Computed values

With r2SCAN+rVV10, we obtain for a free-standing (011) film of 8 cation layers cut from monoclinic (P21/c) Hf0.5Zr0.5O2 (Hf and Zr in alternate planes, with 1 × (3 O replaced by 2 N) on each face per 38 Å² cell) (remark: the same calculation in HSE06 missed its lab check; the k-mesh can miss a band edge) an IP (bulk VBM, higher-vacuum-level side) of 5.35 eV and an ionisation potential from the bulk valence band maximum at the lower-vacuum-level face of 5.31 eV.